Formula & System & Method & Remark & Formation energy (reference species: SiH₄(g), H₂(g)) [eV] & ΔE_ads relative to the clean surface (positive = weaker adsorption) [eV] \\
\hline
SiH₃ on the (110) surface of molybdenum precovered with 4.5 N(CH₃)₂ species per nm² & in-plane cell area 1.12 nm² & rev-vdW-DF2 & this method missed its lab check on clean surfaces; the layer rearranges into a higher form than its reference, and a lower one may exist & -1.52 & 0.59 \\